Calculated properties

Q: What does PBEsol give for BaPb2 (space group P6/mmm)?
A: The E_f is -0.44 eV per atom.

Q: What does PBEsol+D3(BJ) give for BaBiSbO6 (space group P312)?
A: The E_f is -1.65 eV per atom.

Q: What does PBEsol give for TiMo4Ge3 (space group I4/mmm)?
A: The E_f is -0.07 eV per atom.

Q: What does HSE06 give for Ti2MoPt (space group P4/mmm)?
A: The E_f is -0.67 eV per atom.

Q: What does r2SCAN give for Ti4CrC2N3 (space group R3m) (remark: doubtful: it includes the strain energy of another functional's geometry)?
A: The E_f is -1.38 eV per atom.

Task: estimate the r²SCAN+SOC result for InBi4Se7 (space group P-3m1) (remark: doubtful: it includes the strain energy of another functional's geometry).
Answer: E_f -0.35 eV per atom

Task: estimate the r2SCAN result for TaAu (space group P4/mmm).
Answer: E_f -0.04 eV per atom

Task: estimate the PET-OMat-S (machine-learned potential) result for Au2CuPbS4 (space group I-42m).
Answer: E_f -0.05 eV per atom

Task: estimate the MACE-MPA-0 (machine-learned potential) result for AuCuBi2O2Se2 (space group P-4m2).
Answer: E_f -0.66 eV per atom

Q: What does r2SCAN give for Hf3V4N7 (space group C2/m)?
A: The E_f is -1.48 eV per atom.

Q: What does rev-vdW-DF2 give for VTiNbS6 (space group Cm)?
A: The E_f is -1.17 eV per atom.

Q: What does r²SCAN+SOC give for CaCdGa3 (space group I-4m2)?
A: The E_f is -0.38 eV per atom.

Q: What does rVV10 give for C23H12F3NO6Se4 (space group P-1)?
A: The E_f is -0.32 eV per atom.

Task: estimate the LDA result for MnFe3 (space group P4/mmm) (remark: doubtful: it includes the strain energy of another functional's geometry).
Answer: E_f 0.06 eV per atom

Task: estimate the HSE06 result for SnZn4SSe4 (space group R3m) (remark: doubtful: it includes the strain energy of another functional's geometry).
Answer: E_f -0.50 eV per atom

Q: What does PET-OMAD-S (machine-learned potential) give for Ti2NbSb (space group Ama2)?
A: The E_f is -0.42 eV per atom.